Formula, Space group, Functional, Result
CdF4Ra, "Cmc2_1, orthorhombic", r2SCAN shifted to the HSE06 gap, static index of refraction (electronic only) 1.54; ε∞ 2.38; n at 589 nm 1.55; double refraction at long wavelengths 0.009; birefringence value (Δn) at λ = 589 nm 0.009; νd 77
As5SY6, "C2/m, monoclinic", r2SCAN, ΔHf -1.93 eV/atom
LiNpO5Pb, "C2/c, monoclinic", r2SCAN shifted to the HSE06 gap, index of refraction at 52° to the a-axis for a wavelength of 589 nm 2.13; refractive index n along [010] at λ = 589 nm 2.25; principal index of refraction at λ = 589 nm with vibration direction 26° from c 2.29
Ca3AgSn, Cmcm, r2SCAN, Ca-3d N(EF) per eV per Ca atom 0.32; Ag-4d N(EF) per eV per Ag atom 0.022; Sn-5s N(EF) per eV per Sn atom 0.014; Sn-5p N(EF) per eV per Sn atom 0.32
Ca2IrMgO6, "C2/m, monoclinic", r2SCAN shifted to the HSE06 gap, principal index of refraction at λ = 589 nm with vibration direction 25° from c 3.04; index of refraction at 51° to the a-axis for a wavelength of 589 nm 3.22; index of refraction at 589 nm along a principal axis tilted 24° from b 3.60
GeRuSiY2, "C2/m, monoclinic", r2SCAN, V/N 20.3 A^3/atom
TiTaAl, Pnma, r2SCAN, ΔHf -0.28 eV/atom
Y3MgN, Cmmm, r2SCAN, reflectivity at 450 nm 46 %; reflectivity at 550 nm 48 %; reflectivity at 633 nm 45 %; reflectivity at 650 nm 43 %